SevenNet-0 (machine-learned potential) gives NbSbP2O10 [P4mm] a shear modulus (Hill average) of 70.07 GPa, a Young's modulus (Hill average) of 177.5 GPa, a highest zone-centre vibration of the computed cell of 1111 cm⁻¹, a Poisson's ratio (Hill average) of 0.266, a longitudinal speed of sound in a polycrystal of 7.200 km/s and a transverse speed of sound in a polycrystal of 4.063 km/s.
PET-OMat-S (machine-learned potential) gives Y₃LuZr₂P₆ [Amm2] a shear modulus (Hill average) of 63.40 GPa, a Young's modulus (Hill average) of 156.1 GPa, a highest zone-centre vibration of the computed cell of 324.6 cm⁻¹, an energy of mixing from Y2ZrP3 and Lu2ZrP3 in the I4/mmm structure of 2.639 meV/atom, a Poisson's ratio (Hill average) of 0.231 and a longitudinal speed of sound in a polycrystal of 5.811 km/s.